Simulation summary

1. ScZr<sub>2</sub>C<sub>2</sub> [Immm, No. 71]: r2SCAN modulus of the zirconium nuclear quadrupole coupling e²Qq/h 40.3 MHz, highest Zr NQR frequency 11.9 MHz, C-site V<sub>zz</sub> -0.49 ×10²¹ V/m², EFG asymmetry parameter η at the C site 0.98